Crystal  Symmetry  System  Theory  Result  observed
sodium lutetium sulfide  No. 166  -  revPBE  conduction-band effective mass 0.54 m0  -
AlB₃N₄  No. 160  -  r²SCAN+rVV10  theoretical direct band gap 0.644 eV  -
WTiO₄  No. 65  -  DFT (PBEsol)  maximum distance from Ti to its first-shell neighbors 1.995 Å  -
Hf2CN  P4/mmm  -  PET-OMat-S (machine-learned potential)  average volume per atom 12.1 Å³/atom  -
NbTaSi2  Cmmm  -  PET-MAD-S 1.6 (machine-learned potential)  wavenumber of the lowest-lying optical phonon at the Brillouin zone centre (negative if imaginary) -121.0 cm^-1  -
BaAlGaO₃Br₂  No. 190  -  SevenNet-0 (machine-learned potential)  wavenumber of the lowest-lying optical phonon at the Brillouin zone centre (negative if imaginary) -98.49 cm^-1  -
SrMnF₄  No. 140  -  r²SCAN+rVV10  net spin moment 0.83 Bohr magnetons per atom  -
CuAsTe₂  No. 160  under 4 GPa pressure  CHGNet 0.3.0 (machine-learned potential)  average volume per atom 23.2 Å³/atom  -
tin carbide  No. 186  -  DFT (PBEsol)  conduction-band effective mass 0.09 m0  -
Hf3TiO8  P2/m  +1% biaxial strain in the (100) plane  DFT (PBE)  average volume per atom 12.4 Å³/atom  -
CdZrH₆  No. 166  -  DFT (PBEsol)  electronic DOS in a window of about ±0.2 eV centered on the Fermi energy 0.163 states/eV per atom  -
aluminum  No. 225  -  DFT (r2SCAN)  shear sound speed (polycrystalline) 3.838 km/s; Debye temperature from elastic constants 508.2 K  transverse speed of sound 3.08 km/s (polycrystal, 293 K), Debye temperature 428 K (referred to 0 K)